Simulation summary

Compound	System	Theory	Remark	Distance of closest approach (at 1 eV) [Å]	Distance of closest approach (at 3 eV) [Å]	Distance of closest approach (at 10 eV) [Å]	Distance of closest approach (at 30 eV) [Å]	Distance of closest approach (at 100 eV) [Å]	Distance of closest approach (at 300 eV) [Å]
an isolated pair of neutral Mg and Ge atoms	lowest electronic state found, head-on collision, by centre-of-mass energy	scalar-relativistic LDA	not checked against measurements	1.880	1.739	1.483	1.180	0.892	0.677